{"formula": "Sr2Mg5Ag5", "sg": "Pmmm", "xc": "DFT (PBEsol)", "density of electronic states g(E) within roughly 0.4 eV on either side of the Fermi level [states/eV per atom]": 0.504}
{"formula": "L12 Ni3Ge", "sg": "Pm-3m", "case": "Sb substituting for Ni, 1 in 24", "xc": "DFT (r2SCAN)", "remark": "doubtful: the average over energy may be far from the value at the Fermi level itself, and can even change the other way", "density of electronic states g(E) within roughly 0.4 eV on either side of the Fermi level [states/eV per atom]": 0.616}
{"formula": "tetragonal Nb2CuSn", "sg": "P4/mmm, no. 123", "xc": "PBEsol+SOC", "density of electronic states g(E) within roughly 0.4 eV on either side of the Fermi level [states/eV per atom]": 0.502}
{"formula": "D019 Fe3Sn", "sg": "P63/mmc", "case": "In substituting for Fe, 1 in 18", "xc": "hybrid DFT (HSE06)", "density of electronic states g(E) within roughly 0.4 eV on either side of the Fermi level [states/eV per atom]": 0.315, "DOS spin polarization near EF [%]": -32.01, "net spin magnetic moment per cell [Bohr magnetons]": 49.09, "largest local spin magnetic moment μ_spin [Bohr magnetons]": 3.118}
{"formula": "orthorhombic Ti4NiCu3", "sg": "Pmm2, no. 25", "xc": "DFT (PBEsol)", "density of electronic states g(E) within roughly 0.4 eV on either side of the Fermi level [states/eV per atom]": 0.652}
{"formula": "Hf2TiVN4", "sg": "R-3m", "xc": "DFT (r2SCAN)", "density of electronic states g(E) within roughly 0.4 eV on either side of the Fermi level [states/eV per atom]": 0.474}
{"formula": "tetragonal BaZnAlSi2", "sg": "I-4m2, no. 119", "case": "neutral V_Si, 25-atom cell", "xc": "hybrid DFT (HSE06)", "density of electronic states g(E) within roughly 0.4 eV on either side of the Fermi level [states/eV per atom]": 0.294}
{"formula": "hexagonal LaNi6Si4", "sg": "P-6m2, no. 187", "case": "neutral V_Si (9-fold site), 33-atom cell", "xc": "HISS", "density of electronic states g(E) within roughly 0.4 eV on either side of the Fermi level [states/eV per atom]": 0.381}
{"formula": "tetragonal TaW2Mo2Si10", "sg": "I4/mmm, no. 139", "case": "Sn_Si (next to 5 Si, 1 Ta and 4 W), 2.5% Sn", "xc": "hybrid DFT (HSE06)", "density of electronic states g(E) within roughly 0.4 eV on either side of the Fermi level [states/eV per atom]": 0.128}
{"formula": "orthorhombic Pd6Cu5Ge", "sg": "Immm, no. 71", "xc": "optPBE-vdW", "density of electronic states g(E) within roughly 0.4 eV on either side of the Fermi level [states/eV per atom]": 0.288}
{"formula": "rhombohedral Ti4Co3Pd", "sg": "R-3m, no. 166", "case": "neutral Co_Pd, 32-atom cell", "xc": "r2SCAN+rVV10", "density of electronic states g(E) within roughly 0.4 eV on either side of the Fermi level [states/eV per atom]": 0.805, "DOS spin polarization near EF [%]": 25.80, "net spin magnetic moment per cell [Bohr magnetons]": 10.93, "largest local spin magnetic moment μ_spin [Bohr magnetons]": 1.536}
{"formula": "trigonal Ti2CuAl3", "sg": "P3m1, no. 156", "xc": "DFT (r2SCAN)", "density of electronic states g(E) within roughly 0.4 eV on either side of the Fermi level [states/eV per atom]": 0.668}
{"formula": "Ta7Nb9", "sg": "Pm-3m", "case": "neutral Ta vacancy (site 1 of 3), 32-atom cell", "xc": "r2SCAN+SOC", "density of electronic states g(E) within roughly 0.4 eV on either side of the Fermi level [states/eV per atom]": 1.163}
{"formula": "tetragonal Sc5Sn2Sb", "sg": "I4/mcm, no. 140", "xc": "v2-sregTM", "remark": "doubtful: the average over energy may be far from the value at the Fermi level itself, and can even change the other way", "density of electronic states g(E) within roughly 0.4 eV on either side of the Fermi level [states/eV per atom]": 1.131}
{"formula": "tetragonal Nb5SiAs2", "sg": "I4/mcm, no. 140", "xc": "DFT (r2SCAN)", "density of electronic states g(E) within roughly 0.4 eV on either side of the Fermi level [states/eV per atom]": 0.513}
{"formula": "Ag4Zn", "sg": "C2/m", "case": "Cu substituting for Ag (next to 8 Ag and 4 Zn), 1 in 28", "xc": "DFT (r2SCAN)", "density of electronic states g(E) within roughly 0.4 eV on either side of the Fermi level [states/eV per atom]": 0.252}
{"formula": "triclinic Hf2S2SeTe", "sg": "P1, no. 1", "case": "neutral Li_i, 24-atom cell", "xc": "optB88-vdW", "density of electronic states g(E) within roughly 0.4 eV on either side of the Fermi level [states/eV per atom]": 0.274}
{"formula": "cubic Ti6Ni7Al16", "sg": "Fm-3m, no. 225", "case": "neutral Ni_Al (12-fold site), 29-atom cell", "xc": "DFT (PBEsol)", "density of electronic states g(E) within roughly 0.4 eV on either side of the Fermi level [states/eV per atom]": 0.474}
{"formula": "rhombohedral SrPt4Ga2Al", "sg": "R-3m, no. 166", "xc": "DFT (PBEsol)", "density of electronic states g(E) within roughly 0.4 eV on either side of the Fermi level [states/eV per atom]": 0.370}
{"formula": "Sc3Fe8Ga", "sg": "R3m", "case": "Pt substituting for Fe (site 2 of 4), 12.5% Pt", "xc": "DFT (PBEsol)", "density of electronic states g(E) within roughly 0.4 eV on either side of the Fermi level [states/eV per atom]": 0.881, "DOS spin polarization near EF [%]": -17.81, "net spin magnetic moment per cell [Bohr magnetons]": 10.74, "largest local spin magnetic moment μ_spin [Bohr magnetons]": 1.753}
{"formula": "hexagonal V4AlC2P", "sg": "P-6m2, no. 187", "case": "B_C, 1 in 8", "xc": "DFT (PBEsol)", "density of electronic states g(E) within roughly 0.4 eV on either side of the Fermi level [states/eV per atom]": 0.474}
{"formula": "L12-ordered Au3Cu", "case": "Ta_Cu, 1 in 8", "xc": "optPBE-vdW", "density of electronic states g(E) within roughly 0.4 eV on either side of the Fermi level [states/eV per atom]": 0.420}
{"formula": "tetragonal Ti3MoRh2", "sg": "P4/mmm, no. 123", "case": "Mn_Ti (8-fold site), 1 in 12", "xc": "DFT (r2SCAN)", "density of electronic states g(E) within roughly 0.4 eV on either side of the Fermi level [states/eV per atom]": 0.647, "DOS spin polarization near EF [%]": 2.26, "net spin magnetic moment per cell [Bohr magnetons]": 5.007, "largest local spin magnetic moment μ_spin [Bohr magnetons]": 4.143}
{"formula": "La4Cu6ZnCdSn8", "sg": "I-42m", "xc": "WC", "density of electronic states g(E) within roughly 0.4 eV on either side of the Fermi level [states/eV per atom]": 0.302}
{"formula": "C15 TaV2", "sg": "Fd-3m, no. 227", "case": "In_Ta, 1 in 8", "xc": "BEEF-vdW", "density of electronic states g(E) within roughly 0.4 eV on either side of the Fermi level [states/eV per atom]": 1.141}
{"formula": "rhombohedral La8P3NTe4", "sg": "R-3m, no. 166", "case": "neutral La_i, 32-atom cell", "xc": "HISS", "density of electronic states g(E) within roughly 0.4 eV on either side of the Fermi level [states/eV per atom]": 0.301}
{"formula": "AgZn2Ga", "sg": "P4/mmm", "case": "Co substituting for Zn, 1 in 16", "xc": "DFT (PBEsol)", "remark": "doubtful: the k-mesh, or the interpolation on it, may be too coarse", "density of electronic states g(E) within roughly 0.4 eV on either side of the Fermi level [states/eV per atom]": 0.266}
{"formula": "orthorhombic Pd3S", "sg": "Cmcm, no. 63", "case": "Sb_Pd (9-fold site), 1 in 24", "xc": "DFT (PBEsol)", "density of electronic states g(E) within roughly 0.4 eV on either side of the Fermi level [states/eV per atom]": 0.537}
{"formula": "D019 TiAl3", "case": "neutral He_i, 48-atom cell", "xc": "MVS", "density of electronic states g(E) within roughly 0.4 eV on either side of the Fermi level [states/eV per atom]": 0.473}
{"formula": "cubic HfCo2Al", "sg": "Fm-3m, no. 225", "case": "Ta_Hf, 1 in 8", "xc": "BEEF-vdW", "density of electronic states g(E) within roughly 0.4 eV on either side of the Fermi level [states/eV per atom]": 0.470, "DOS spin polarization near EF [%]": 48.37, "net spin magnetic moment per cell [Bohr magnetons]": 8.985, "largest local spin magnetic moment μ_spin [Bohr magnetons]": 0.662}
{"formula": "monoclinic Sc4InS2", "sg": "P21/m, no. 11", "case": "Se_S, 1 in 8", "xc": "DFT (LDA)", "density of electronic states g(E) within roughly 0.4 eV on either side of the Fermi level [states/eV per atom]": 0.680}
{"formula": "L12 TaRh3", "sg": "Pm-3m", "xc": "DFT (r2SCAN)", "density of electronic states g(E) within roughly 0.4 eV on either side of the Fermi level [states/eV per atom]": 0.569}